DFT results

With HSE06 on r2SCAN geometries, we obtain for a Ga atom (bonded to 4 O; 3.30 Å from the defect) at an O vacancy holding two H (charge 0; as two H on metals; the missing O was bonded to 4 In; nearest metals In at 2.1 Å, In at 2.3 Å, In at 2.3 Å, In at 2.5 Å and Zn at 3.5 Å) in low-density a-InGaZnO4 model with ρ = 5.53 g·cm⁻³ (remark: such values missed their lab check; a learned potential made the glass; the structure isn't a minimum in HSE06) a ⁷¹Ga QCC (C_Q) of 19.4 MHz.